Formula & Symmetry & Case & Functional & Result \\
\hline
NaLiCuAl$_{4}$Si$_{2}$ & I4mm & - & r2SCAN meta-GGA & bulk elastic modulus 55 GPa \\
AgBi$_{8}$Sc$_{7}$(BO$_{3}$)$_{16}$ & P1 & - & r²SCANh & calculated band gap in the presence of spin-orbit coupling 1.44 eV; ρ 5.51 g cm⁻³; E$_{hull}$ (compound itself excluded from the hull) 21 meV/atom \\
MoTeSe & R3m & (0001) surface & r²SCAN+rVV10 & E$_{surf}$ 0.21 J/m^2 \\
NbBBi & Cmcm & - & r2SCAN meta-GGA & enthalpy of formation -0.32 eV/atom \\
HgXe$_{35}$(10$\bar{1}$1) & P$\bar{6}$m2 & - & r²SCAN+rVV10 & E$_{surf}$ 0.07 J/m^2 \\
GdZr6TaO16 & P1 & - & r2SCAN meta-GGA & enthalpy of formation -3.64 eV/atom \\
NbVB$_{3}$ (niobium vanadium boride) & Cmcm & - & r2SCAN meta-GGA & average volume per atom 9.2 A^3/atom \\
La$_{4}$Bi$_{2}$MgO$_{4}$ (lanthanum bismuth magnesium oxide) & I4/mmm & elements: metals & r2SCAN meta-GGA & minimum anti-site pair energy 2.56 eV \\
BaCuSi (barium copper silicide) & P6$_{3}$/mmc & (11$\bar{2}$4) surface & r2SCAN meta-GGA & E$_{surf}$ 0.77 J/m^2 \\
intermetallic W$_{2}$Tc$_{3}$(201) & P4$_{2}$/mnm & - & r2SCAN meta-GGA & E$_{surf}$ 3.33 J/m^2 \\
intermetallic ZrVZn$_{4}$(100) & F$\bar{4}$3m & - & r2SCAN meta-GGA & work function Φ 4.21 eV \\
Ni$_{13}$Ir$_{8}$Si$_{2}$B$_{6}$ & Fm$\bar{3}$m & - & r2SCAN meta-GGA & elastic shear modulus 76 GPa; Young's modulus E 209 GPa \\
intermetallic Mg$_{8}$Bi$_{7}$(0001) & P$\bar{3}$m1 & - & r²SCAN+rVV10 & work function Φ 4.25 eV \\
CaHf$_{4}$O$_{9}$ (calcium hafnium oxide) & I$\bar{4}$ & (121) surface & r2SCAN meta-GGA & E$_{surf}$ 1.04 J/m^2 \\
Bi$_{31}$TcAs$_{16}$S$_{31}$Cl & Pm & - & r²SCAN+rVV10 & largest atomic magnetic moment 2.11 μB; saturation magnetic polarisation J$_{s}$ 0.00 T; energy of the lowest non-ferromagnetic order relative to the ferromagnetic state -4 meV per magnetic atom \\
Bi$_{8}$Ge$_{3}$O$_{18}$ & Cc & - & HSE06 hybrid DFT & calculated minimum direct band gap 3.19 eV \\